DFT results

OH on S's site in free-standing monolayer 2H-MoS2 / rev-vdW-DF2 (remark: such values missed their lab check) / ε(+/0) − Ev: 1.22 eV / donor ionization energy (+/0): 0.50 eV / (+1/0) charge transition level relative to the vacuum level: -4.94 eV / acceptor ionization energy (0/-): 1.97 eV / Ec − ε(0/-): -0.24 eV / (0/-1) charge transition level relative to the vacuum level: -4.19 eV
hydroxylated α-cristobalite SiO2(101) with 4.9 single silanols per nm², etch step (*NH)2(*O)SiF + HF(g) → (*NH)(*O)SiF2···*NH2 (HF adding across the Si-N back bond; NH in place of two of the site's O neighbours), simulation cell with a 1.63 nm² cross-section parallel to the surface / transition-state theory on ωB97M-V//r²SCAN+rVV10 (remark: r2SCAN+rVV10 missed its lab check on barriers; a lower path may exist) / log10(rate/s⁻¹) per free site, from the gas at 1 Torr and 25 °C: -5.6 / log10(rate/s⁻¹) per free site, from the gas at 1 Torr and 250 °C: -2.3 / log10(rate/s⁻¹) per free site, from the gas at 1 Torr and 600 °C: -0.4 / log10 of the first-order rate constant in s⁻¹ for reaction of the adsorbed reactant at 25 °C: -2.0 / log10 of the first-order rate constant in s⁻¹ for reaction of the adsorbed reactant at 250 °C: 4.4 / log10 of the first-order rate constant in s⁻¹ for reaction of the adsorbed reactant at 600 °C: 7.8